| Formula | Symmetry | Method | Remark | Heat of formation [eV atom⁻¹] |
|---|---|---|---|---|
| Cd5S3Te2 | I-4m2 | GGA-PBE | - | -0.54 |
| InAlSe3 | Cm | vdW-DF-cx | doubtful: it includes the strain energy of another functional's geometry | -0.68 |
| rhombohedral As2In4NP | R3m | PET-OMat-S (machine-learned potential) | - | -0.02 |
| TiVCN | R3m | PET-OMat-S (machine-learned potential) | - | -1.05 |